DFT results

Calculations on the etch step (*Ge)(*GeH)(*Si)Si(OH) + HF(g) + HF(g) → (*Ge)(*Si)SiF(OH) + *GeH2 + HF(g) (HF breaking the Si-Ge dimer bond, with a second HF as the proton's relay) on dimerized Si<sub>0.5</sub>Ge<sub>0.5</sub>(100) with OH at the Si end and H at the Ge end of each dimer, on alternating sides of the row (at the Si that starts bonded to O at 1.66, Si at 2.36, Ge at 2.40 and Ge at 2.46 Å, whose 2.46 Å bond breaks, 1.22 nm² cell) with transition-state theory on HSE06-D3(BJ)//r2SCAN+rVV10 (remark: r2SCAN+rVV10 missed its lab check on barriers; a higher saddle may lie on the way; one random arrangement of the alloy) yield a log10(k/s⁻¹) for barrier crossing from the adsorbed state at 25 °C of -14.3, a log10(k/s⁻¹) for barrier crossing from the adsorbed state at 250 °C of -2.7 and a log10(k/s⁻¹) for barrier crossing from the adsorbed state at 600 °C of 3.5.

With PBEsol, we obtain for the band of the Si-O stretch of O bonded to Ru and Si (the higher in wavenumber of 2 such; one mode per cell) at the reacting site after the step O-H* + O-Ru(EtCp)* → (O)2Ru* + EtCpH (earlier: Ru(EtCp)(dmpd) binds at O-H and loses dmpd as Hdmpd; dmpd = 2,4-dimethylpentadienyl) on amorphous SiO<sub>2</sub> with 4.1 OH/nm² (1.5 nm² cell) (remark: such values missed their lab check in r2SCAN+rVV10; one small patch, and a learned potential made the glass; the product may have lower forms) a harmonic frequency ω of 991 1/cm.

Calculations on wurtzite ZnO doped with 8.33% Be on the cation sites ((0001) film at 0% biaxial strain, one quasi-random Zn44Be4O48 cell, uniform polarization reversal through the layered hexagonal structure) with LDA (remark: not checked against measurements) yield a polarization switching barrier of 263.8 meV per formula unit, an end-point energy difference of the switching path (final minus initial) at fixed dopant arrangement of 0.0 meV per formula unit and a spontaneous polarisation along c, taken as half the switched charge of 90.7 μC/cm2.

Calculations on the aqueous oxidation of the Ge-Ge bond of Ge(GeH3)2(OH)-GeH3 (a cluster model of germanium) by H2O2 with HF (3 further explicit waters, etchant at 1 mol/L, its parts already together, an alternative to the lowest path found, one-step oxidation) with PBE0-D3(BJ)/SMD//B3LYP-D4 (remark: this method missed its lab check; ωB97M-V's barriers for Ge and SiGe are far above those from measured etch rates) yield an effective activation Gibbs energy at 25 °C (maximum rise above the lowest preceding minimum, reactants included) of 122.1 kJ/mol.

With r2SCAN, we obtain for N at the O position (N<sub>O</sub>) in theta-alumina (on the O site with 3 Al neighbours at a mean 1.79 Å, net spin 1 μB at charge 0 and 0 μB at charge -1, in a metastable form at charge -1) (remark: this method missed its lab check) an acceptor ionization energy (0/-1) of 2.49 eV and a (0/-1) charge transition level below the CBM of 3.08 eV.

Calculations on the prereaction complex for gas-phase formation of Re(CH<sub>3</sub>O)Cl<sub>4</sub> and HCl from ReCl<sub>5</sub> and CH<sub>3</sub>OH by protonolysis (triplet) with r2SCAN-D4//ωB97X-D3(BJ) (ωB97X-V for some structures) (remark: not checked against measurements; strong spin-orbit coupling is left out) yield an enthalpy at 298 K with respect to the infinitely separated reactants of -73.2 kJ/mol.

Calculations on vacancy-assisted Sb migration in WC (tungsten carbide) (P-6m2) (on W's site, paired with a vacancy of W) with r2SCAN (remark: this method missed its lab check) yield an activation energy of diffusion at a fixed vacancy concentration of 3.43 eV.

With PW6B95-D3(BJ)//ωB97X-D3(BJ), we obtain for the gas-phase conversion of Hf(CH<sub>3</sub>O)I<sub>3</sub> to Hf(CH<sub>3</sub>O)<sub>2</sub>I<sub>2</sub> via protonolysis by CH<sub>3</sub>OH with release of HI (remark: the same calculation in ωB97M-V missed its lab check on transition metals' reaction enthalpies) a reaction enthalpy ΔH<sub>r</sub> (298 K) of -4.8 kJ/mol.

Calculations on Co at the Σ9 symmetric tilt GB in fcc Cu with boundary plane (221) and tilt axis [1-10] (substituting for Cu, 1.3 solute atoms per nm²) with r2SCAN + Landauer transport (remark: this method missed its lab check on pure metals' clean boundaries; the solute hardly binds there; the solute's site lies off the boundary plane; the functionals differ widely on the added resistance; what a magnetic solute adds depends strongly on the functional; may not be converged) yield a specific resistance for spin-up electrons of 0.502 fΩ m² and a spin-resolved specific resistance (spin down) of 0.607 fΩ m².

Calculations on N at the As position paired with an As vacancy (N<sub>As</sub>–V<sub>As</sub>) in zinc blende gallium arsenide (net spin 1 μB at charge 0 and 0 μB at charge -1, in a metastable form at charge 0) with r2SCAN (remark: one charge is never the lowest (negative U); one vibration describes it poorly; such barriers missed their lab check, and real ones can be far lower) yield a classical activation energy for electron capture at charge 0, from the CC diagram of 0.01 eV.

Calculations on the aqueous cleavage of the Si-N bond of Si(SiH3)3-NHSiH3 (a cluster model of silicon-rich nitride) by water (3 further explicit waters, in pure water, associative path) with ωB97M-V/SMD//B3LYP-D4 (remark: this method missed its lab check) yield a reactant complex (RC) electronic energy relative to infinitely separated reactants of -26.9 kJ/mol, an E<sub>el</sub>(TS1) − E<sub>el</sub>(separated reactants) for Si–O bond formation with 2 H transfers of 53.1 kJ/mol, an electronic energy of the intermediate adduct with respect to the isolated reactants of 46.4 kJ/mol, a relative electronic energy of transition state 2 (Si-N scission and H transfer, separated reactants as zero) of 48.1 kJ/mol and an electronic energy change from the isolated reactants to the product complex of -52.5 kJ/mol.

Calculations on Ir at the Ta position (Ir<sub>Ta</sub>) in TaSi<sub>2</sub> (tantalum disilicide) (P6<sub>2</sub>22) with r2SCAN (remark: not checked against measurements) yield a heat of solution of iridium (references: bulk Ir and bulk Ta) of 1.39 eV.

Calculations on H<sub>3</sub>O⁺-assisted hydrolysis of GaCl<sub>2</sub>(H<sub>2</sub>O)–SbH<sub>2</sub> (a cluster mimicking GaSb) at the Ga–Sb bond in water (3 further explicit waters, etchant at 1 mol/L, hydrolysis) with PBE0-D3(BJ)/SMD//B3LYP-D4 (remark: this method missed its lab check; the vibrations don't confirm a saddle; includes the metal's uptake of water; the metal may hold too few waters) yield a free energy of the second transition state (Ga–Sb bond breaking) relative to the isolated reactants at 25 °C of 62.1 kJ/mol.

Calculations on the reaction Co(CO)3(NO)* → Co(CO)2(NO)* + CO* on Co/Si-terminated CoSi(100) precovered with 5.1 CH3 per nm² (1.17 nm² cell) with RPBE//rev-vdW-DF2 (remark: the barrier may be too high, as the path starts above the reactants' lowest state; the layer rearranges into a higher form than its reference, and a lower one may exist; any barrier to entering the layer is left out) yield an apparent activation barrier, referenced to the gas-phase reactant of 1.13 eV.

Calculations on SiBr2 adsorbed on Mo/Si-terminated tetragonal MoSi2(110) with rev-vdW-DF2 (remark: this method missed its lab check; some starts fell apart, so it may be short-lived) yield a ΔE<sub>ads</sub> (negative for stable adsorption) of -3.06 eV and a formation energy relative to HBr(g), SiH<sub>4</sub>(g) and H<sub>2</sub>(g) of -3.28 eV.

Calculations on the reaction Ir(EtCp)(cod)* → Ir(cod)* + (EtCp)* on Ir(211) precovered with 5.5 H per nm² (1.82 nm² cell, cod: 1,5-cyclooctadiene) with rev-vdW-DF2 (remark: this method missed its lab check on clean surfaces' barriers; an adsorbate's ring lies on the surface, and has nearly left its metal; the barrier may be far too high, as the path may not begin at the reactant's lowest pose; DFT didn't follow the whole path) yield an activation energy (E<sub>a</sub>) relative to the adsorbed reactant state of 2.47 eV.

Calculations on randomly distributed N_Ni substitutional defects in Ni<sub>2</sub>Al<sub>3</sub> (P-3m1) (6.0 per 100 lattice sites, or 15% of the Ni sites) with LDA on PBEsol geometries (remark: many defects may have changed form on relaxing) yield a density of states at the Fermi level of 0.27 states/(eV atom).

Calculations on a regular Si-O bond near the interface of Al<sub>2</sub>O<sub>3</sub> on 4H-SiC(0001) (0.0 Å into the amorphous Al2O3 from interface 1, the Si face, (0001), of 4H-SiC against Al2O3, total charge 0, reaction: Si-O + H2 → Si-H + H-O) with RPBE + transition-state theory with a kT/h prefactor (remark: one path at one site in one model; not checked against measurements) yield an order of magnitude, log10(k/s⁻¹), of the forward rate with zero-point vibrational energy correction at 125 °C of -14.8, an order of magnitude, log10(k/s⁻¹), of the forward rate with zero-point vibrational energy correction at 400 °C of -3.2, a log10 of the reverse-reaction rate per second with zero-point vibrational energy correction, 125 °C of 2.0 and a log10 of the reverse-reaction rate per second with zero-point vibrational energy correction, 400 °C of 6.7.

Calculations on the transition state of the gas-phase abstraction HfCl4 + GeH3 → HfCl3 + GeH3Cl (doublet path) with ωB97X-D3(BJ) yield a Hf-Cl distance (breaking bond) of 2.71 angstrom, a MBO(Hf–Cl) for the breaking bond of 0.34, a d(Ge–Cl) of the forming bond of 2.21 angstrom and a Mayer bond order of the developing germanium–chlorine bond of 0.83.

With PBEsol on HSE06 geometries, we obtain for Hf at the Al position paired with Zr at the Al position (Hf<sub>Al</sub>–Zr<sub>Al</sub>) in wurtzite aluminum nitride (charge -1, spin 1/2, about Cs symmetry, nucleus: Zr with 5 N at 2.11 to 2.67 Å, part of the defect and with the most spin) (remark: not checked against measurements; the sign means little, as η is near 1) a C<sub>Q</sub>(⁹¹Zr) of 26.6 MHz.

With harmonic transition-state theory on RPBE//rev-vdW-DF2, we obtain for SiH<sub>2</sub>F* → SiHF* + H* on Si-terminated HfSi(210) (b < c < a) a log10 of the forward rate constant in s⁻¹ at 200 °C of 11.0, a log10 of the forward rate constant in s⁻¹ at 300 °C of 11.4, a log10 of the forward rate constant in s⁻¹ at 400 °C of 11.7 and a log10 of the backward rate constant in site⁻¹ s⁻¹ at 300 °C and unit coverages of 12.8.

Calculations on N on O's site next to Nb on Zr's site in monoclinic ZrO2 (P21/c) (charge +1, spin 1/2, on the O site with 3 Zr at a mean 2.09 Å, about C1 symmetry, nucleus: O with 3 Zr at 2.06 to 2.15 Å, 2.82 Å from the atom with the most spin) with r2SCAN on HSE06 geometries (remark: this charge is never the stable one) yield a ¹⁷O nuclear quadrupole coupling e²Qq/h of 0.66 MHz and a spin density integrated over the atom's Voronoi cell of 0.026 electrons.

Calculations on one triplet O2 molecule in a-GeO<sub>2</sub> (at one cell's bottleneck, in a ring of 8 Ge and 8 O atoms, centred 2.1 Å from the nearest atom of the undisturbed glass, closest contact O to O 2.54 Å) with r2SCAN+rVV10 (remark: not checked against measurements; a learned potential made the glass; the search can miss sites where the gas takes an electron or reacts) yield a gas permeation barrier, taken as the maximum insertion energy along the easiest path through the glass with respect to the free gas of 0.40 eV, a diffusion activation energy E<sub>D</sub> (maximum along the most favourable pathway through the glass, measured from the most stable site) of 0.69 eV and a zero-point contribution to the permeation barrier of 0.05 eV.

With r2SCAN+rVV10, we obtain for rock salt GaN with Ca on 16.7% of the cation sites and Nb on 8.33% of the cation sites (stress-free, one quasi-random Ga36Ca8Nb4N48 cell) an effective coordination of Ga atoms of 4.4, a mean bond distance of Ga to its bonded neighbours of 2.033 angstrom, an effective coordination of Nb atoms of 4.8, a mean bond distance of Nb to its bonded neighbours of 2.051 angstrom, an effective coordination of Ca atoms of 5.7 and a mean bond distance of Ca to its bonded neighbours of 2.418 angstrom.